Simulation summary

compound	space group	case	method	result
ordered BaS₀.₂Se₀.₈	Immm, orthorhombic	-	PET-OMat-S (machine-learned potential)	isotropic shear modulus μ (Hill approximation) 21.34 GPa; E_VRH 53.53 GPa; ν_VRH 0.254; polycrystalline longitudinal sound velocity 3.715 km s⁻¹; v_t (polycrystal) 2.133 km s⁻¹; θ_D^el 212.4 K
InAl3N2As2	P3m1	-	r2SCAN	crystal density 4.447 g cm⁻³; mean nearest-neighbor separation 2.090 Å; lattice parameter a 3.682 Å; lattice constant c 11.88 Å; mean N-site bond distance (CN = 4) 2.112 Å
V₂Co₃Ni	Cmmm, orthorhombic	at 5 GPa	r2SCAN+rVV10	near-Fermi-level density of states (DOS, window half-width ≈ 0.2 eV) 1.088 states/eV per atom
Ag₂InScSe₃S	P1, triclinic	-	r2SCAN	electron band mass 0.33 mₑ